Simulation summary

According to ωB97X-D3(BJ), the gas-phase protonolysis TS for SiH<sub>2</sub>I<sub>2</sub> + CH<sub>3</sub>OH → SiHI<sub>2</sub>OCH<sub>3</sub> + H<sub>2</sub> (on the singlet surface) has a forming H–H bond length of 1.13 Å and a MBO of the forming H–H bond of 0.35.
According to ωB97M-V/SMD//B3LYP-D4, aqueous-phase scission of the silicon–germanium bond in Si(GeH<sub>3</sub>)<sub>2</sub>F-GeH<sub>3</sub> (a molecular model for SiGe) by the HF<sub>2</sub>⁻ ion (associative pathway, 3 additional explicit waters, etchant concentration 1 mol/L) (remark: this method missed its lab check; rough, as its top isn't a saddle; ωB97M-V's barriers for Ge and SiGe are far above those from measured etch rates) has an effective activation Gibbs energy at 25 °C (maximum rise above the lowest preceding minimum, reactants included) of 55.0 kJ/mol, a log₁₀(k<sub>TST</sub>/s⁻¹) per bond (25 °C, [etchant] = 1 M) of 3.1 and a log_10 of the second-order transition-state theory rate constant per bond in M⁻¹ s⁻¹ (25 °C, dilute limit) of 3.1.
According to r²SCAN, the 12 O atoms (those within 4 Å of the defect) at an O vacancy holding one H (charge +1; as H on metal; the missing O was bonded to 1 In, 1 Ga and 1 Zn; nearest metals Zn at 1.8 Å, Ga at 2.2 Å, In at 2.2 Å, Ga at 3.2 Å and Zn at 3.7 Å) in InGaZnO<sub>4</sub> in a low-density amorphous state at 4.75 g/cm³ (remark: not checked against measurements; a learned potential made the glass; without the cell's charged background, about 0.2 eV higher per unit of positive charge) has an average initial-state O 1s core-level binding energy shift relative to the same atoms in the defect-free structure of 0.20 eV.
According to r²SCAN+rVV10, Y–Ti co-doped polar o-phase Hf<sub>0.5</sub>Zr<sub>0.5</sub>O<sub>2</sub> (Pca2_1) with Y on 6.25% and Ti on 3.12% of cation sites, compensated by vacancies on 1.56% of O sites (0 GPa, one Zr<sub>15</sub>Hf<sub>14</sub>Y<sub>2</sub>TiO<sub>63</sub> quasirandom supercell, spatially uniform +P to −P switching, tetragonal pathway) has a mean displacement of the anion sublattice relative to the cation sublattice of 0.528 Å and a path-averaged Z* per anion of -1.96 e.
At the r²SCAN+rVV10 level, a shorted KNbO<sub>3</sub>-based FeCAP (P4mm phase, (001) orientation) with Ag(001) electrodes (17 cation planes thick, ending in NbO2, fcc Ag strained to fit the film, abrupt single-domain model, polarity named as it started) (remark: not checked against measurements) shows a mean cation–anion relative polar displacement along the plane normal in the bulk of 0.14 Å.
At the CCSD(T) with measured sublimation enthalpies level, the reaction Ru(MeCp)2(g) + 12 (CH3)2NNH2(g) → Ru(s) + 12 CH3NCH2(g) + 12 HCN(g) + 19 H2(g) shows a reaction enthalpy at 298 K of 14.46 eV.
At the HSE06 on r²SCAN geometries level, an In atom (bonded to 5 O; 3.50 Å from the defect) at interstitial H (charge -1; as H on metal; nearest metals In at 1.7 Å, In at 2.2 Å, Zn at 2.3 Å, Zn at 3.4 Å and In at 3.5 Å) in In-Ga-Zn oxide (amorphous, 10:1:1 metal atomic ratio) (remark: such values missed their lab check, which had only other elements; a learned potential made the glass; usually not the lowest form at this charge; includes a lasting rearrangement of the glass) shows a ¹¹⁵In NQCC (C_Q) of -161 MHz.
At the ωB97M-V//ωB97X-D3(BJ) level, the dissociation of CoI(CO)<sub>3</sub>⁺ into CoI(CO)<sub>2</sub> and CO⁺ in the gas phase (remark: not checked against measurements; a ground state's spin is unsure) shows a fragmentation energy at 0 K of 6.79 eV.
According to r²SCAN+rVV10, a freestanding (100)-oriented rutile GeO<sub>2</sub> (P42/mnm) film 4 cation layers thick (uncovered surfaces) (remark: not checked against measurements) has an average bond length in cation layer 1 from the surface (averaged over both surfaces) of 1.862 Å and an average bond length in cation layer 2 from the surface (averaged over both surfaces) of 1.886 Å.
According to harmonic transition-state theory on RPBE//rev-vdW-DF2, the reaction SiH2Cl* → SiH2* + Cl* on Si-terminated C49-TiSi2(021) (axes a < c < b) has a log10 of the forward rate constant in s⁻¹ at 200 °C of 3.8, a log10 of the forward rate constant in s⁻¹ at 300 °C of 5.3, a log10 of the forward rate constant in s⁻¹ at 400 °C of 6.3 and a log10 of the backward rate constant in site⁻¹ s⁻¹ at 300 °C and unit coverages of 4.6.
At the HSE06 on r²SCAN geometries level, an In atom (bonded to 5 O; 2.51 Å from the defect) at interstitial H (charge +1; as a hydroxyl; nearest metals Ga at 2.3 Å, In at 2.5 Å, In at 2.5 Å, Ga at 2.7 Å and Ga at 2.9 Å) in amorphous indium gallium oxide with an atomic In:Ga ratio of 1:2 (remark: such values missed their lab check, which had only other elements; a learned potential made the glass) shows a ¹¹⁵In NQCC (C_Q) of -298 MHz.
At the HSE06 ΔSCF on r²SCAN geometries level, S on O's site next to interstitial H in α-quartz SiO2 in P3221 (charge -1, atom: S with 2 Si at 2.02 to 2.40 Å, part of the defect) (remark: such values missed their lab check, which had only other elements) shows a S 2p core-level binding energy shift relative to substitutional S on the O site in charge state 0 of -2.56 eV.
According to r²SCAN, O_i defect in amorphous Ga-Zn oxide, cation ratio Ga:Zn = 1:5 (where, in charge state 0, a peroxide bond joins an O with 1.93 and 2.08 Å bonds to Zn and an O with 1.94 and 1.98 Å bonds to Zn, E<sub>F</sub> at the conduction band bottom, referenced to half the energy of O<sub>2</sub>) (remark: a learned potential made the glass; not checked against measurements, and a related check on crystals missed; a single hole may be bound too weakly; one site in one model; a lower form of another sort isn't counted; the holes would rather be in the valence band) has an E^f (q = -1) of 0.21 eV.
At the r²SCAN level, polar orthorhombic HfO<sub>2</sub> (space group Pca2_1) with 3.12% of the cations replaced by Sc and 1.56% of the anions replaced by F (cell and ions relaxed to zero stress, single Hf<sub>31</sub>ScO<sub>63</sub>F SQS cell, single-domain state, 1 along the long axis, 3 along P measured from the fluorite phase) (remark: not checked against measurements) shows a piezoelectric tensor component e<sub>33</sub> of -1.22 C m⁻², a piezoelectric tensor component e<sub>31</sub> of -1.79 C m⁻², a piezoelectric tensor component e<sub>32</sub> of -1.43 C m⁻², a piezoelectric tensor component e<sub>15</sub> of -0.30 C m⁻² and a piezoelectric tensor component e<sub>24</sub> of 0.60 C m⁻².
According to r²SCAN+rVV10, an orthorhombic (Pca2_1) Hf<sub>0.5</sub>Zr<sub>0.5</sub>O<sub>2</sub>(001) ferroelectric capacitor with Mo(110) electrodes at zero bias (8 cation planes thick, ordered alloy, bcc Mo strained to fit the film, abrupt single-domain model, polarization counted from cubic fluorite, with 1/6 O added for each outermost cation at its top interface, polarized away from the top interface, planes counted from the interface that the polarization points away from) (remark: not checked against measurements) has a local density of states at the Fermi energy in cation plane 1 of 0.091 per eV per cation, a local density of states at the Fermi energy in cation plane 2 of 0.0055 per eV per cation, a local density of states at the Fermi energy in cation plane 3 of 0.00030 per eV per cation, a local density of states at the Fermi energy in cation plane 4 of 2.6e-05 per eV per cation, a local density of states at the Fermi energy in cation plane 5 of 4.7e-05 per eV per cation and a local density of states at the Fermi energy in cation plane 6 of 0.00069 per eV per cation.
According to scalar-relativistic MP2, an isolated neutral O–F atom pair (pair energy minus the sum of the isolated-atom energies, lowest state found) (remark: not checked against measurements) has an interatomic potential energy U(r) at r = 0.07 Å of 9410.9 eV, an interatomic potential energy U(r) at r = 0.1 Å of 5603.9 eV, an interatomic potential energy U(r) at r = 0.125 Å of 3926.9 eV, an interatomic potential energy U(r) at r = 0.15 Å of 2879.5 eV, an interatomic potential energy U(r) at r = 0.2 Å of 1714.7 eV and an interatomic potential energy U(r) at r = 0.25 Å of 1126.7 eV.
According to rev-vdW-DF2//r²SCAN+rVV10, the reaction H2O(g) → O(surface) + H2(g) on initially bare Pt(111), after adsorbing 5.0 O per nm² (0.80 nm² cell) (remark: r2SCAN+rVV10 missed its lab check; r2SCAN+rVV10's magnetism here may be an artefact) has an avg. reaction energy, zero to current coverage of 1.29 eV.
According to DD-PBE0 on HSE06 geometries, Cl on O's site in monoclinic ZrO2 in P21/c (charge 0, spin 1/2, on the O site with 3 Zr at a mean 2.09 Å, about C1 symmetry, nucleus: Zr with 7 O at 2.03 to 2.32 Å, 4.02 Å from the atom with the most spin) has a N↑ − N↓ in the atom's Voronoi cell of 0.024 electrons.
At the optB88-vdW//rev-vdW-DF2 level, the reaction Rh(acac)(cod)* → Rh(cyclo[CH2CH2CHCHCH2CHCHCH])(acac)* + H* on Rh(111) precovered with 1.3 acac per nm² (1.57 nm² cell, acac: acetylacetonate, cod: 1,5-cyclooctadiene) (remark: the same calculation in rev-vdW-DF2 missed its lab check on clean surfaces' barriers) shows a transition-state energy relative to the adsorbed reactant of 0.97 eV and a change in transition-state energy from the clean surface, with both energies relative to the gas of 0.28 eV.
At the transition-state theory on ωB97M-V//r²SCAN+rVV10 level, the reaction O-H* + butanal → O-(butanal·H)* on β-Si<sub>3</sub>N<sub>4</sub>(0001) surface with OH and NH densities of 6.0 and 6.0 nm⁻², respectively (supercell area 1.50 nm², p<sub>gas</sub> = 10 Pa) (remark: r2SCAN+rVV10 missed its lab check on sticking probabilities; an unconfirmed saddle; the slab has a lower form; with estimated vibrations) shows an Arrhenius activation energy at 250 °C, relative to the adsorbed state of 0.97 eV, a base-10 logarithm of the unimolecular rate constant from the adsorbed state in s⁻¹ at 250 °C of 1.8, a base-10 logarithm of the reverse rate coefficient in s⁻¹ at 250 °C of 3.0 and a log10 of the forward rate per site in s⁻¹ at 250 °C, ignoring the reverse reaction of -4.0.
At the RPBE on rescaled rev-vdW-DF2 geometries level, substitutional Ru at the Si site 4.4 Å below the Co/Si-terminated CoSi(100) surface (remark: the same calculation in rev-vdW-DF2 missed its lab check on pure metals; the clean slab may be magnetic) shows an E<sub>sub</sub> (Ru replacing Si, solid Ru and Si as references) of 2.62 eV.
At the HSE06 on r²SCAN geometries level, silicon diffusing by the vacancy mechanism in Nb<sub>2</sub>N (niobium subnitride) in P-31m (Nb-site substitutional–vacancy pair, vacancy also on the Nb site) (remark: not checked against measurements; a hybrid on so coarse a k-mesh is unreliable in a metal; activation energies built on it missed their lab check) shows a migration energy for three-dimensional diffusion of 3.40 eV.
At the ωB97X-D3(BJ) level, gaseous WOCl4(PMe3) (name: tetrachlorooxo(trimethylphosphine)tungsten) shows a zero-point vibrational energy of 3.412 eV.
At the r²SCAN+rVV10 level, tetragonal (P42/nmc) ZrO2 with Y on 6.25% of the cation sites and compensating vacancies on 1.56% of the O sites (clamped to the polar phase's (001) plane at -2% biaxial strain, in its own lowest orientation, one quasi-random Zr30Y2O63 cell) shows a cell volume normalized per cation site of 33.07 Å³ and a σ<sub>in</sub>-plane, mean (+ tensile, − compressive) of -6.4 GPa.